Simulation summary

SrCuMnSe3 (Cmcm) by MACE-MPA-0 (machine-learned potential) -> E_f -0.89 eV/atom
C4HfW2Zr (C2/m) by r2SCAN+SOC (remark: doubtful: it includes the strain energy of another functional's geometry) -> E_f -0.53 eV/atom